- corundum (alumina), sodium dopant on an aluminum site (Na_Al), charge 0, spin 1, about C1 symmetry, nucleus: O with 4 Al at 1.87 to 2.03 Å, 2.18 Å from the atom with the most spin: r2SCAN on HSE06 geometries (remark: in a test radical the isotropic part was over 25% off the all-electron value) ¹⁷O hyperfine coupling (Axx + Ayy + Azz)/3 -29.1 MHz, ¹⁷O anisotropic HFCC A_aniso (A∥ = A_iso + 2A_aniso) -22.3 MHz
- amorphous In-Ga-Zn oxide (In:Ga:Zn = 2:3:1), O atom (bonded to 1 In and 2 Ga; 3.01 Å from the defect) at an O vacancy (charge +2; the missing O was bonded to 4 In; nearest metals In at 2.2 Å, In at 2.4 Å, In at 2.6 Å, Ga at 2.7 Å and In at 2.8 Å): HSE06 on r2SCAN geometries (remark: such values missed their lab check; a learned potential made the glass) NQCC C_Q for ¹⁷O 5.81 MHz
- rutile TiO2 supercell (16 formula units) with 1 In substituting for Ti and 1 F for O, most stable of the configurations tested, unstressed, monoclinic Cm, axes as in ideal rutile with a ≤ b: PBEsol on r2SCAN+rVV10 geometries (remark: not checked against measurements) mean Z*aa(Ti) 6.05 e, average Ti Born charge Z* parallel to b 6.05 e, average c-axis Born charge of titanium 7.41 e, mean Z*aa(In) 3.81 e, average In Born charge Z* parallel to b 3.81 e, average c-axis Born charge of indium 4.00 e
- 3C-silicon carbide, magnesium dopant on a silicon site (Mg_Si), 3C polytype, charge +1, spin 3/2, about Td symmetry, nucleus: C with 3 Si at 1.86 Å and 1 Mg at 2.13 Å, with the most spin, mean of 4 alike: PBEsol on HSE06 geometries isotropic ¹³C hyperfine coupling constant 8.00 MHz, b(¹³C) (where A∥ = a + 2b) 10.7 MHz, Voronoi spin population of the atom 0.368 electrons
- a-SiO2 (4.1 OH/nm²), band of the bend of OH bonded to Hf and Si (one mode per cell) at the reacting site after the step O-H* + O-Hf(OMe)3* → (O)2Hf(OMe)2* + MeOH (earlier: Hf(OMe)4 monomer binds at O-H and loses OMe as MeOH), computational cell 1.5 nm² in area: r2SCAN+rVV10 (remark: such values missed their lab check in r2SCAN+rVV10; one small patch, and a learned potential made the glass; the product may have lower forms) harmonic vibrational frequency 1071 cm^-1
- Ir(acac)(CO)2* → Ir(acac)(CO)* + CO* on Ir(211) with 4.4 Al per nm² preadsorbed, 1.82 nm² cell, acac: acetylacetonate: RPBE//rev-vdW-DF2 (remark: only an estimate, as no saddle converged) apparent activation energy relative to the gas-phase reactant -0.48 eV, TS energy shift, covered minus clean surface, gas-referenced 1.50 eV
- molybdenum [Im-3m], ordered alloy formed by replacing 1 out of every 16 Mo atoms with Sc, Mo15Sc (Pm-3m), neutral cell: PBEsol mean lattice parameter ⟨a⟩ (host-cell basis) 3.141 angstrom
- a-Ga-Zn-O (cation ratio Ga:Zn = 1:1), O atom (bonded to 4 Zn; 2.67 Å from the defect) at interstitial H (charge -1; as H on metal; nearest metals Ga at 1.5 Å, Zn at 2.1 Å, Ga at 2.7 Å, Zn at 2.9 Å and Ga at 3.1 Å): r2SCAN (remark: such values missed their lab check; a learned potential made the glass; usually not the lowest form at this charge; includes a lasting rearrangement of the glass) NQCC C_Q for ¹⁷O 3.36 MHz, electric field gradient asymmetry parameter 0.53
- magnesium zinc oxide (MgZnO2) [Pmc21], tin dopant on a magnesium site (Sn_Mg), atomically ordered alloy: r2SCAN Bader charge on Sn for defect charge state q = +2 2.40 e, Bader charge on Sn for defect charge state q = +1 2.01 e, Bader charge on Sn for defect charge state q = 0 1.39 e
- silicon-I, selenium substitutional paired with a tellurium substitutional (Se_Si–Te_Si), charge +1, spin 1/2, about C3v symmetry, nucleus: Si with 4 Si at 2.34 to 2.36 Å, 5.79 Å from the atom with the most spin, mean of 3 alike: HSE06 (remark: probably depends on the cell's size; sensitive to the k-mesh) Voronoi spin population of the atom 0.005 electrons, spin-up minus spin-down s occupation in the atom's PAW sphere 0.002 electrons, p-projected spin magnetization within the atom's PAW sphere 0.001 electrons
- a shorted capacitor of polar (Pca21) Hf0.5Zr0.5O2 (111) between Ru(0001) electrodes, 6 cation planes thick, ordered alloy, hcp Ru strained to fit the film, abrupt single-domain model, polarization counted from cubic fluorite, with Hf in place of all the outermost cations at its top interface, polarized toward the top interface: TASK on r2SCAN+rVV10 geometries (remark: the same calculation in HSE06 missed its lab check) n-type SBH (polarization away from the interface) 2.18 eV, electron barrier height for polarization directed toward the interface 2.30 eV, hole barrier height for polarization directed away from the interface 3.13 eV, hole Schottky barrier height with polarization pointing toward the interface 3.01 eV
- Zn-substituted InAlP2 (P-4m2, 3.12% of In atoms replaced, dopant density 3.4×10²⁰ cm⁻³), neutral dopants arranged periodically in an ordered alloy, fixed undoped r2SCAN cell, without spin-orbit interaction: r2SCAN (remark: not checked against measurements) E_VBM − EF of the pure host at equal hole concentration with a homogeneous compensating background charge 0.151 eV
- amorphous Ga2O3 (a-Ga2O3), Ga atom (neighbours O at 1.86, 1.95, 1.97 and 2.09 Å; H at 1.65 Å; nearest metal Ga at 2.95 Å; 1.65 Å from the defect) at an O vacancy holding one H (charge +1; as H on metal; the missing O was bonded to 3 Ga; nearest metals Ga at 1.9 Å, Ga at 2.1 Å, Ga at 2.1 Å, Ga at 3.0 Å and Ga at 3.2 Å): LAK on r2SCAN geometries (remark: such values missed their lab check; a learned potential made the glass) ⁷¹Ga quadrupole coupling C_Q (eQV_zz/h) -15.7 MHz, electric field gradient asymmetry parameter 0.31
- amorphous InGaZnO_x (In/Ga/Zn molar ratio 2/1/2), O atom (bonded to 3 In at 2.06 to 2.10 Å), quenched sample no. 7, free of defects: r2SCAN (remark: such values missed their lab check; a learned potential made the glass) NQCC C_Q for ¹⁷O 4.73 MHz, electric field gradient asymmetry parameter 0.12
- a shorted capacitor of polar (Pca21) Hf0.5Zr0.5O2 (001) between Ta-ended TaN(111) electrodes, 8 cation planes thick, ordered alloy, rock-salt TaN strained to fit the film, abrupt single-domain model, polarization counted from cubic fluorite, with 1/2 O added and 1/2 H added for each outermost cation at its top interface, polarized away from the top interface: r2SCAN+rVV10 (remark: not checked against measurements) average out-of-plane polar displacement of cations relative to anions in the bulk 0.29 angstrom
- gas-phase formation of InCl3 and CH4 from In(CH3)Cl2 and HCl by protonolysis: CCSD(T)//ωB97X-D3(BJ) (remark: the same calculation in ωB97M-V missed its lab check on activation energies; its basis overbinds saddles with such heavy atoms, so the barrier is probably too low) enthalpy of the singlet transition state relative to the separated reactants at 298 K 56.3 kJ mol⁻¹